DFT results

| formula | symmetry | system | functional | remark | result |
|---|---|---|---|---|---|
| an extra Mo atom in amorphous AlN | - | charge +1, mean over cells' lowest sites | r²SCAN | a learned potential made the glass | QTAIM charge of Mo 0.85 e; M_tot 2.3 Bohr magnetons |
| amorphous Al2O3 with 7.2 OH per nm² | - | MoOF4 adsorbed on a full inhibitor layer of bis(dimethylamino)dimethylsilane (bound by SiMe2(NMe2)2 + H* → SiC4H12N* + C2H7N; 1.8 per nm²), 1.11 nm² cell, gas at 10 Pa | transition-state theory on optB88-vdW//r2SCAN+rVV10 | not checked against measurements; one patch of a glass that a learned potential made; the slab has a lower form; with estimated vibrations | log10 θeq of the intact molecule at 400 °C, neglecting reactions -3.8 |
| ZrNi2Si2 | I4/mmm | - | r²SCAN | not checked against measurements | total Fermi surface area, summed over both spins 31.6 Å⁻²; Fermi velocity averaged over the Fermi surface 5.63 ×10⁵ m/s; electronic density of states at the Fermi energy, N(EF) 0.511 states/(eV atom) |
| conversion of adsorbed AlH(CH3)2F and adsorbed TaF4 into adsorbed Ta(CH3)F4 and adsorbed AlH(CH3)F on Al-terminated Al3Ta(110) | - | - | harmonic transition-state theory on r2SCAN+rVV10//rev-vdW-DF2 | the same calculation in rev-vdW-DF2 missed its lab check on barriers | log10 of the forward rate constant in site⁻¹ s⁻¹ at 200 °C and unit coverages -2.9; log10 of the forward rate constant in site⁻¹ s⁻¹ at 300 °C and unit coverages -0.6; log10 of the forward rate constant in site⁻¹ s⁻¹ at 400 °C and unit coverages 1.0; log₁₀(k_−1/s⁻¹), reverse step, per site with θ = 1 for each reacting adsorbate, T = 300 °C -1.2 |
| hydroxylated monoclinic ZrO2(-111), with 4.5 bridging OH per nm² | - | reaction [C6H6N]* + Ru(tmm)(CO)3 → [C6H6N]Ru(tmm)(CO)2* + CO (Ru(tmm)(CO)3 = tricarbonyl(trimethylenemethane)ruthenium) at a full inhibitor layer of aniline (bound by aniline + OH* → C6H6N* + H2O; 2.3 per nm²), 1.33 nm² cell, gas at 10 Pa | transition-state theory on rev-vdW-DF2//r2SCAN+rVV10 | not checked against measurements; an unconfirmed saddle; with estimated vibrations | Arrhenius parameter Ea for the rate constant from the adsorbed state at 250 °C 2.07 eV; log10 of the forward rate constant from the adsorbed state (s⁻¹) at 250 °C -6.8; log10(k_rev/s⁻¹) at 250 °C 9.3; log10 of the fraction of impinging molecules that react at 250 °C -17.7 |
| interstitial H in loosely packed, low-density amorphous InGaZnO4 (4.75 g/cm³) | - | EF − E_CBM = 0, Δμ = 0 with respect to ½H2 | r²SCAN | a learned potential made the glass; the activation energy is too high, to judge by measurements | sample-to-sample σ of the lowest-site formation energy plus long-range migration barrier, q = +1 0.10 eV |
| process e⁻ + WOF4(AsH3) → WF4(AsH3)⁻ + O (DEA, gas phase, product anion as loosely associated fragments) | - | - | B2GP-PLYP-D3(BJ)//ωB97X-D3(BJ) | not checked against measurements | thermochemical reaction threshold ΔE(0 K) 5.65 eV |
| gas-phase dissociative electron attachment e⁻ + SeMeBr → SeMe⁻ + Br | - | - | PBE0-D3(BJ)//ωB97X-D3(BJ) | not checked against measurements | thermochemical reaction threshold ΔE(0 K) 0.60 eV |
| gas-phase abstraction Rh(cod)Cp + H → Rh(cyclo[CH2CH2CHCHCH2CHCHCH])Cp + H2 | - | cod: 1,5-cyclooctadiene | r2SCAN-D4//ωB97X-D3(BJ) | the same calculation in ωB97M-V missed its lab check on transition metals' reaction enthalpies | enthalpy change from reactants to products at 298 K -76.9 kJ mol⁻¹ |
| monoclinic hafnium(IV) oxide | P2_1/c, No. 14 | Ti in an interstitial position, M_tot = 0 μ_B at q = 0, M_tot = 1 μ_B at q = -1 | HSE06 + one-dimensional multiphonon theory | the spin is unsure; a lower electronic state was found; the carrier changes its orbital on the way; from an extrapolated curve; such values missed their lab check badly, and real capture can be far faster | electron capture cross-section σn at 300 K via direct multiphonon emission, defect charge q = 0 before capture 2.5e-15 cm²; electron capture cross-section σn at 150 K via direct multiphonon emission, defect charge q = 0 before capture 1.5e-15 cm²; electron capture cross-section σn at 450 K via direct multiphonon emission, defect charge q = 0 before capture 2.9e-15 cm²; Cn (300 K, direct multiphonon capture, defect charge q = 0 before capture) 2.3e-08 cm³/s; apparent activation energy for thermally activated electron capture, from σn(T) near 300 K, capture at charge 0 0.01 eV |
| S at the Σ13 (510)[001] symmetric tilt grain boundary in bcc Mo | - | most stable interstitial site, one solute atom per 0.76 nm² | r²SCAN | this method missed its lab check | E_seg relative to a substitutional site in bulk Mo (negative if bound) -2.97 eV |
| methylated amorphous SiO2 (a model of SiOCH), with 2.8 Si-CH3 and 1.4 OH per nm² | - | reaction O-H* + MoO2Cl2 → O-MoO2Cl* + HCl at a full inhibitor layer of bis(dimethylamino)dimethylsilane (bound by SiMe2(NMe2)2 + H* → SiC4H12N* + C2H7N; 0.7 per nm²), 1.45 nm² cell | optB88-vdW//r2SCAN+rVV10 | not checked against measurements; one patch of a glass that a learned potential made; the slab may have a lower form | apparent activation energy relative to the separated reactants 0.49 eV; activation energy from the adsorbed state 1.13 eV; energy of the adsorbed products relative to the separated reactants -0.10 eV; net reaction energy with reactants and products at infinite separation 0.21 eV |
| alpha-gallium mononitride | - | K in an interstitial position | DD-RSH-CAM + a hydrogenic model with r2SCAN's band mass | a lower state may be missing; this method missed its lab check | trap level Et − Ev (+1/0) 3.61 eV; trap depth Ec − Et (+1/0) 0.03 eV |
| HfAu3 | Pmmn, No. 59 | after r2SCAN structural relaxation, unit cell with a < c < b | r2SCAN with spin–orbit coupling + Boltzmann transport with a constant relaxation time | the same calculation in r2SCAN missed its lab check on Hall coefficients for a constant mean free path; a component's sign depends on the scattering that is assumed; so anisotropic that a polycrystal's value can lie far from the mean | 295 K ordinary Hall coeff. (low field, B along a, − for electrons, + for holes) -4.00 ×10⁻¹⁰ m³/C; ordinary low-field Hall coefficient RH for B ∥ b at 295 K (negative for electrons) -0.947 ×10⁻¹⁰ m³/C; weak-field ordinary Hall constant at 295 K for a c-axis field (positive if hole-like) -1.07 ×10⁻¹⁰ m³/C; orientation-averaged normal Hall coefficient at 295 K (low field, negative for n-type conduction) -2.01 ×10⁻¹⁰ m³/C |
| Ru(0001) with its terrace covered by 6.0 Cl per nm² | - | etch step *RuOCl2 + *Cl → RuOCl3(g) (the Ru is an adatom, and takes Cl from the terrace), 1.01 nm² supercell | rev-vdW-DF2//r2SCAN+rVV10 | not checked against measurements; the open-shell product is less sure | overall energy barrier, desorption included (largest energy rise from any state to any later state) 4.11 eV |
| rock-salt magnesium monoxide | - | Li in an interstitial position, defect charge +1, carrier-phonon scattering not included | r2SCAN + T-matrix and Boltzmann transport | this method missed its lab check on dopants that give free carriers; the defect's scattering is probably a little low | κph (T = 300 K, n_def = 1 × 10¹⁷ cm⁻³) 53.8 W m⁻¹ K⁻¹; κL at 300 K with 1 × 10¹⁸ defects/cm³ 53.6 W m⁻¹ K⁻¹; κL at 300 K with 1 × 10¹⁹ defects/cm³ 52.2 W m⁻¹ K⁻¹; lattice thermal conductivity κL (300 K, 1e20 defects/cm³) 42.8 W m⁻¹ K⁻¹; phonon thermal conductivity at 300 K and a defect density of 1 × 10²¹ cm⁻³ 23.3 W m⁻¹ K⁻¹ |